| compound | symmetry | case | functional | remark | electronic DOS in a window of about ±0.4 eV centered on the Fermi energy [states/eV per atom] |
|---|---|---|---|---|---|
| orthorhombic HfSi₄Ti | F222 | neutral missing Hf atom, simulation box of 36 atoms | r2SCAN | - | 0.385 |
| trigonal NbS₃SeW | P3m1 | Ta-on-W substitution, 1 out of 4 | PBE+D3(BJ) | doubtful | 0.497 |